crystal, system, method, remark, result
free pair of neutral scandium and titanium atoms, "lowest electronic state found, head-on collision, vs. center-of-mass energy", scalar-relativistic MP2, not checked against measurements, distance of closest approach (at 30 eV) 1.182 Å; distance of closest approach (at 100 eV) 0.923 Å; distance of closest approach (at 300 eV) 0.703 Å; distance of closest approach (at 1000 eV) 0.486 Å; distance of closest approach (at 3000 eV) 0.3247 Å
free pair of neutral manganese and germanium atoms, "lowest electronic state found, head-on collision, vs. center-of-mass energy", scalar-relativistic Hartree-Fock, not checked against measurements, distance of closest approach (at 1000 eV) 0.538 Å; distance of closest approach (at 3000 eV) 0.3813 Å
free pair of neutral titanium and strontium atoms, "lowest electronic state found, head-on collision, vs. center-of-mass energy", scalar-relativistic LDA, not checked against measurements, distance of closest approach (at 1000 eV) 0.564 Å; distance of closest approach (at 3000 eV) 0.3885 Å
an isolated pair of neutral S and Pd atoms, "lowest electronic state found, head-on collision, by centre-of-mass energy", scalar-relativistic Hartree-Fock, not checked against measurements, distance of closest approach (at 1000 eV) 0.552 Å; distance of closest approach (at 3000 eV) 0.3773 Å
free pair of neutral magnesium and iodine atoms, "lowest electronic state found, head-on collision, vs. center-of-mass energy", scalar-relativistic CCSD(T), not checked against measurements, distance of closest approach (at 1000 eV) 0.536 Å; distance of closest approach (at 3000 eV) 0.3591 Å
an isolated pair of neutral O and Rh atoms, "lowest electronic state found, head-on collision, by centre-of-mass energy", scalar-relativistic CCSD(T), not checked against measurements, distance of closest approach (at 1 eV) 1.338 Å; distance of closest approach (at 3 eV) 1.294 Å; distance of closest approach (at 10 eV) 1.191 Å; distance of closest approach (at 30 eV) 1.034 Å; distance of closest approach (at 100 eV) 0.826 Å; distance of closest approach (at 300 eV) 0.642 Å
free pair of neutral nitrogen and magnesium atoms, "lowest electronic state found, head-on collision, vs. center-of-mass energy", scalar-relativistic CCSD(T), not checked against measurements, distance of closest approach (at 1 eV) 1.601 Å; distance of closest approach (at 3 eV) 1.454 Å; distance of closest approach (at 30 eV) 0.946 Å; distance of closest approach (at 100 eV) 0.660 Å; distance of closest approach (at 300 eV) 0.4645 Å; distance of closest approach (at 1000 eV) 0.2885 Å
an isolated pair of neutral Be and As atoms, "lowest electronic state found, head-on collision, by centre-of-mass energy", scalar-relativistic Hartree-Fock, not checked against measurements, distance of closest approach (at 1 eV) 1.714 Å; distance of closest approach (at 3 eV) 1.572 Å; distance of closest approach (at 10 eV) 1.301 Å; distance of closest approach (at 30 eV) 1.007 Å; distance of closest approach (at 100 eV) 0.712 Å; distance of closest approach (at 300 eV) 0.507 Å
free pair of neutral chromium and strontium atoms, "lowest electronic state found, head-on collision, vs. center-of-mass energy", scalar-relativistic ωB97M-V, not checked against measurements, distance of closest approach (at 1000 eV) 0.575 Å; distance of closest approach (at 3000 eV) 0.3959 Å
free pair of neutral barium and lutetium atoms, "lowest electronic state found, head-on collision, vs. center-of-mass energy", scalar-relativistic CCSD(T), "not checked against measurements; less sure, as one determinant describes the pair poorly", distance of closest approach (at 10 eV) 1.921 Å
free pair of neutral argon and rhenium atoms, "lowest electronic state found, head-on collision, vs. center-of-mass energy", scalar-relativistic r2SCAN, "not checked against measurements; lacks spin-orbit coupling, which matters here", distance of closest approach (at 1 eV) 2.374 Å; distance of closest approach (at 3 eV) 2.012 Å; distance of closest approach (at 10 eV) 1.659 Å; distance of closest approach (at 30 eV) 1.373 Å; distance of closest approach (at 100 eV) 1.080 Å
free pair of neutral scandium and thallium atoms, "lowest electronic state found, head-on collision, vs. center-of-mass energy", scalar-relativistic MP2, "not checked against measurements; lacks spin-orbit coupling, which matters here", distance of closest approach (at 1 eV) 2.262 Å; distance of closest approach (at 10 eV) 1.758 Å; distance of closest approach (at 30 eV) 1.471 Å; distance of closest approach (at 100 eV) 1.150 Å
free pair of neutral helium and tantalum atoms, "lowest electronic state found, head-on collision, vs. center-of-mass energy", scalar-relativistic ωB97M-V, "not checked against measurements; lacks spin-orbit coupling, which matters here", distance of closest approach (at 1 eV) 1.711 Å; distance of closest approach (at 3 eV) 1.431 Å; distance of closest approach (at 10 eV) 1.168 Å; distance of closest approach (at 30 eV) 0.924 Å; distance of closest approach (at 100 eV) 0.665 Å
free pair of neutral potassium and manganese atoms, "lowest electronic state found, head-on collision, vs. center-of-mass energy", scalar-relativistic CCSD(T), "not checked against measurements; less sure, as one determinant describes the pair poorly", distance of closest approach (at 3 eV) 2.109 Å
free pair of neutral helium and lithium atoms, "lowest electronic state found, head-on collision, vs. center-of-mass energy", scalar-relativistic r2SCAN, not checked against measurements, distance of closest approach (at 1 eV) 1.302 Å; distance of closest approach (at 3 eV) 1.032 Å; distance of closest approach (at 10 eV) 0.771 Å; distance of closest approach (at 30 eV) 0.541 Å; distance of closest approach (at 100 eV) 0.3026 Å; distance of closest approach (at 300 eV) 0.1512 Å
isolated neutral La–La atom pair, "lowest electronic state found, head-on collision, vs. center-of-mass energy", scalar-relativistic PBE0, not checked against measurements, distance of closest approach (at 1 eV) 2.128 Å; distance of closest approach (at 3 eV) 2.048 Å; distance of closest approach (at 10 eV) 1.871 Å; distance of closest approach (at 30 eV) 1.635 Å; distance of closest approach (at 100 eV) 1.330 Å; distance of closest approach (at 300 eV) 1.023 Å